DFT results

formula, symmetry, system, functional, remark, result
the gas-phase ion-pair formation e⁻ + TaMeCl3 → TaMeCl2⁺ + Cl⁻ + e⁻, -, -, ωB97M-V//ωB97X-D3(BJ), not checked against measurements, thermochemical threshold energy at 0 K 8.21 eV
gas-phase dissociation Bi(NMe2)3⁺ → Bi(NMe2)2 + NMe2⁺, -, -, ωB97M-V//ωB97X-D3(BJ), "not checked against measurements; a ground state's spin is unsure; the ion is taken intact, though it has a lower isomer", dissociation energy at 0 K 3.86 eV
gaseous AlClI, -, name: chloroiodoaluminium, binary-encounter-Bethe (BEB) theory on Hartree-Fock orbitals with an ωB97M-V threshold, not checked against measurements, peak total electron-impact ionization cross section 11.4 Å²; electron energy at the peak of the ionization cross section 56 eV
one W atom filling a single Ni vacancy 4.2 Å beneath the Al/Ni-terminated (110) facet of NiAl, -, -, rev-vdW-DF2, -, height of W above the clean surface's top atoms -4.10 Å; displacement of W from the lattice site 0.05 Å; distance from W to the nearest Al 2.56 Å; distance from W to the nearest Ni 2.88 Å; Bader charge of W -2.67 e; largest displacement of a host atom 0.14 Å
reaction Co(iPr-dad)2* → Co(iPr-dad)* + iPr-dad* on Si-terminated CoSi2(111), -, "iPr-dad: 1,4-diisopropyl-1,4-diazabutadiene", harmonic transition-state theory on RPBE//rev-vdW-DF2, DFT didn't follow the whole path, "log10 of the backward rate constant in s⁻¹ (300 °C, per site at unit coverages) -5.9; log10 of the reaction probability per collision from the gas (300 °C) -15.3"
"layered hexagonal phase of GaN with an yttrium cation fraction of 8.33%, constrained to stay flat", -, "in-plane lattice fixed to that of wurtzite (0001) at -1% biaxial strain, one Ga44Y4N48 special quasirandom structure", r2SCAN+rVV10, not checked against measurements, energy relative to the wurtzite film 554.8 meV per formula unit
"layered hexagonal phase of GaN with an indium cation fraction of 33.3%, constrained to stay flat", -, "in-plane lattice fixed to that of wurtzite (0001) at +2% biaxial strain, one Ga32In16N48 special quasirandom structure", PBEsol, not checked against measurements, energy relative to the wurtzite film 409.0 meV per formula unit
amorphous Si3N4 with 4.3 NH2 and 4.3 NH per nm², -, "reaction Mo(CO)6 → MoC6O6(NH2)* (in which the surface's Si-N bond parts, with what it took from the surface in brackets) at a full inhibitor layer of acetylacetone (enol) (bound by Hacac + NH2* → C5H7O2* + NH3; 3.4 per nm²), less one molecule per cell,, 1.16 nm² cell", r2SCAN+rVV10, an unconfirmed saddle; one patch of a glass that a learned potential made; the slab has a lower form, reacting O-Si distance at the transition state 1.76 Å; reacting C-N distance at the transition state 1.32 Å; reacting Si-N distance at the transition state 2.34 Å
silicon-doped wurtzite AlN (6.25% of the cation sites) with 2.08% compensating cation vacancies, -, "(0001) film, +2% biaxial strain, one Al44Si3N48 SQS, single-domain", PBEsol, not checked against measurements, elastic constant C11 334 GPa; elastic constant C12 105 GPa; elastic constant C13 101 GPa; elastic constant C33 286 GPa; elastic constant C44 115 GPa
the reaction Al(CH3CH(CH2)CH3)3Cl* + ScCp2* → Sc(CH3CH(CH2)CH3)Cp2* + Al(CH3CH(CH2)CH3)2Cl* on Al/Sc-terminated Al3Sc(111), -, -, harmonic transition-state theory on RPBE//rev-vdW-DF2, -, "log10 of the forward rate constant in s⁻¹ (200 °C, per site at unit coverages) -7.7; log10 of the forward rate constant in s⁻¹ (300 °C, per site at unit coverages) -4.3; log10 of the forward rate constant in s⁻¹ (400 °C, per site at unit coverages) -2.0"
clean Ru(0001) surface, -, "(2,4-dimethylpentadienyl)(ethylcyclopentadienyl)ruthenium adsorbed on a full inhibitor layer of aniline (bound by aniline → C6H6N* + ½ H2; 1.9 per nm²), less one molecule per cell,, surface cell area 1.57 nm², p = 10 Pa", transition-state theory on optB88-vdW//r2SCAN+rVV10, not checked against measurements; with estimated vibrations, "log10 of the equilibrium fractional coverage by the intact molecule, ignoring reactions (250 °C) -1.7"
gaseous MoCl4(NEt2)⁻, -, anion of: tetrachloro(diethylamido)molybdenum, ωB97M-V//ωB97X-D3(BJ), -, ground-state spin multiplicity 3
interstitial H near the interface of Si4O5N2 on Si(001), -, "0.5 Å into the Si from interface 2, bonded to 1 N at charge +1, bonded to 1 Si at charge -1", HSE06, one site in one model, "net spin moment (charge state 0) 1 μB; length of the H atom's shortest bond, to Si (charge state 0) 1.462 Å; intrinsic atomic orbital (IAO) charge of the H atom (charge state 0) -0.15 e; largest Hirshfeld spin of one atom, on Si (charge state 0) 0.37 μB"
Si-terminated TiSi(210) slab with TiBr adsorbed (bulk axes b < c < a), -, -, optB88-vdW//rev-vdW-DF2, the same calculation in rev-vdW-DF2 missed its lab check, "formation energy (against Ti(s), HBr(g) and H2(g)) -1.55 eV"
amorphous AlN, -, "one Ne atom, at one cell's bottleneck, in a ring of 5 Al and 5 N atoms, centred 1.32 Å from the nearest atom of the undisturbed glass, closest contact Ne to N 2.22 Å, at the transition state", r2SCAN+rVV10, a learned potential made the glass; bonds of the glass change, harmonic wavenumber of the guest with the glass held still (highest mode) 450 cm-1; harmonic wavenumber of the guest with the glass held still (2nd highest mode) 260 cm-1
CC(O)O(ads) → CO2(ads) + C(ads) on Cu(111), -, -, harmonic transition-state theory on RPBE//rev-vdW-DF2, -, "log10 of the forward rate constant in s⁻¹ (200 °C) 6.3; log10 of the forward rate constant in s⁻¹ (300 °C) 7.6; log10 of the forward rate constant in s⁻¹ (400 °C) 8.5; log10 of the backward rate constant in s⁻¹ (300 °C, per site at unit coverages) 6.5"
"amorphous mixed oxide of indium, gallium and zinc in the atomic proportions 3:1:2", -, "O atom (bonded to 1 Ga and 2 Zn at 1.81 to 1.90 Å), non-defective cell, melt-quench realization 7", LAK on r2SCAN geometries, such values missed their lab check; a learned potential made the glass, quadrupole coupling C_Q of ¹⁷O 5.04 MHz
gas-phase reaction W(CO)5(SMe2) → W(CO)4(SMe2) + CO, -, -, a collision-limit estimate on ωB97M-V//PBE0-D3(BJ), not checked against measurements, log10 of an upper bound on the high-pressure rate constant in s⁻¹ (200 °C) -0.5; log10 of an upper bound on the high-pressure rate constant in s⁻¹ (300 °C) 2.8; log10 of an upper bound on the high-pressure rate constant in s⁻¹ (400 °C) 5.1
titanium-doped wurtzite ZnO (2.08% of the cation sites) with 2.08% compensating cation vacancies, -, "zero stress, single Zn46TiO48 SQS, lowest-energy unconstrained switching path found, 48 f.u. reversed", r2SCAN+rVV10, -, volume per cation site (at the transition state) 23.89 Å³; c/a ratio (at the transition state) 1.599; computed band gap (at the transition state) 1.23 eV
bare (001) face of TiSi2 in the C54 structure (Strukturbericht notation), -, "reaction HfI4 → HfI3* + I*, 1.57 nm² surface unit cell", r2SCAN+rVV10, not checked against measurements; other bonds change too; the slab has a lower form, reaction energy (from the separated reactants to the adsorbed products) -4.55 eV
bare Pt(111), -, "MoO2Cl2 adsorbed on a full inhibitor layer of butanethiol (bound by BuSH → C4H9S* + ½ H2; 5.4 per nm²), less one molecule per cell,, 1.67 nm² cell, gas at 10 Pa", transition-state theory on optB88-vdW//r2SCAN+rVV10, "not checked against measurements; it binds more strongly between the inhibitors; rates may be too high at low temperature; the adsorbed precursor is ionized, so this holds only at about one per cell; with estimated vibrations", "log10 of the equilibrium fractional coverage by the intact molecule, ignoring reactions (400 °C) -3.8"
antimony substituted for one silicon atom 2.6 Å beneath the silicon-terminated (011) surface of RhSi with the MnP-type structure, -, "crystal axes b, a, c in order of increasing length", BEEF-vdW on rescaled rev-vdW-DF2 geometries, the same calculation in rev-vdW-DF2 missed its lab check on pure metals, "substitution energy (Sb taken from gaseous SbH3 minus 3/2 H2, Si returned to solid Si) -0.04 eV; segregation energy (from the like site 4.2 Å deep, negative if this site is favored) -0.10 eV"
gas-phase dissociation RhMeCl → RhCl + CH3, -, -, ωB97M-V//ωB97X-D3(BJ), not checked against measurements, bond dissociation energy at 0 K 2.06 eV
hydrogenated amorphous silicon carbonitride (SiCN:H) with 39% H (modelled as Si36N22C28H54), -, "reaction Si-CH3 + H2 → Si-H + CH4 of one molecule with one Si-CH3 bond, at one 1.88 Å bond picked as typical, with the attacked Si bonded to 4 C, and the leaving C to 3 H and 1 Si at angles of 107°, 113° and 115° to the bond, in the product", r2SCAN+rVV10, the glass is a bond-switching model, Bader charge of the attacked Si 2.74 e; Bader charge of the molecule's attacking H -0.68 e
SnP3, R-3m, r2SCAN structure, LAK + Boltzmann transport with a constant relaxation time, the same calculation in r2SCAN missed its lab check on Hall coefficients for a constant mean free path, ordinary weak-field Hall coefficient at 295 K (negative if electron-like) (field along a) -8.31 ×10⁻¹⁰ m³/C; ordinary weak-field Hall coefficient at 295 K (negative if electron-like) (field along c) -5.52 ×10⁻¹⁰ m³/C; ordinary weak-field Hall coefficient at 295 K (negative if electron-like) (averaged over directions) -7.38 ×10⁻¹⁰ m³/C
amorphous In-Ga-Zn oxide (In:Ga:Zn = 1:2:1), -, "O atom (bonded to 1 In and 2 Ga; 2.71 Å from the defect) at an O vacancy holding one H (charge +1; as H on metal; the missing O was bonded to 1 In, 2 Ga and 1 Zn; nearest metals Zn at 1.9 Å, In at 2.0 Å, Ga at 2.4 Å, Ga at 2.9 Å and Ga at 3.2 Å)", HSE06 on r2SCAN geometries, such values missed their lab check; a learned potential made the glass; includes a lasting rearrangement of the glass, quadrupole coupling C_Q of ¹⁷O 5.86 MHz
the aqueous cleavage of the Si-N bond of Si(OH)3-N(SiH3)2 (a cluster model of silicon nitride) by water, -, "3 further explicit waters, in pure water, associative path", LC-ωPBE-D3(BJ)/SMD//B3LYP-D4, this method missed its lab check; ωB97M-V's Si-N barriers are far below those from measured etch rates, "Gibbs energy barrier at 25 °C (largest rise from the reactants or any minimum reached first) 98.0 kJ/mol; log10 of the Eyring rate per bond in s⁻¹ (25 °C, in pure water) -4.4"
reaction Al(CH3CH(CH3)O)(C2H5)* → Al(CH3CH(CH3)O)* + C2H5* on Al-terminated γ-TiAl(110), -, -, harmonic transition-state theory on r2SCAN+rVV10//rev-vdW-DF2, the same calculation in rev-vdW-DF2 missed its lab check on barriers; the slab's lower magnetic state isn't used, "log10 of the forward rate constant in s⁻¹ (200 °C) 3.6; log10 of the forward rate constant in s⁻¹ (300 °C) 5.3; log10 of the forward rate constant in s⁻¹ (400 °C) 6.4; log10 of the backward rate constant in s⁻¹ (300 °C, per site at unit coverages) 12.1"
La on Ti's site in a stack of monoclinic ZrO2(010) between TiN(001) electrodes with 5.5 more O per nm², -, "in the interfacial atomic layer of the electrode at interface 1, 5 N and 1 O nearest neighbours, areal density 9.2×10¹³ cm⁻²", PBEsol, one site in one model; only its sign was checked against measurements, shift of the electron barrier (positive if the effective work function rises) 0.05 eV
wurtzite-type Al0.75Sc0.25N with zinc substituted on 8.33% and hafnium on 8.33% of the cation sites, -, "unstressed, disorder represented by a single Al28Sc12Hf4Zn4N48 quasirandom cell", r2SCAN+rVV10, -, volume per cation site 23.41 Å³; c/a ratio 1.528; mean internal parameter u 0.3953
Sc-doped tetragonal (P42/nmc) ZrO2 with Sc on 6.25% of cation sites and compensating vacancies on 1.56% of O sites, -, "εxx = εyy = +3% referred to the polar phase's (111) plane, this phase's own lowest-energy orientation, one SQS realization, Zr30Sc2O63", r2SCAN+rVV10, "the tetragonal cell is distorted, and is tetragonal only on average", volume per cation site 34.51 Å³; mean in-plane stress (positive if tensile) 4.3 GPa
a-GaZnO (Ga:Zn = 1:2), -, "Zn atom (bonded to 4 O; 2.78 Å from the defect) at an O vacancy (charge +2; the missing O was bonded to 2 Ga and 2 Zn; nearest metals Ga at 2.1 Å, Zn at 2.4 Å, Zn at 2.8 Å, Ga at 3.0 Å and Zn at 3.4 Å)", LAK on r2SCAN geometries, such values missed their lab check; a learned potential made the glass; includes a lasting rearrangement of the glass, quadrupole coupling C_Q of ⁶⁷Zn 30.6 MHz